Computed values

When one impact of a neutral 25 eV Ar atom on Si(100)-2×1 fully covered by F-Si-Si-F dimers (incident along the normal, aimed at a point 0.1 Å from the highest Si atom, on a line that passes 0.59 Å from F 1.5 Å above the top and 0.10 Å from Si at the top, slab at 0 K) is calculated with r²SCAN+rVV10 on r²SCAN geometries (remark: not checked against measurements; one trajectory, not a mean), the ΔE from the pre-impact slab and free projectile to the relaxed slab and everything that left it, at rest is 3.09 eV.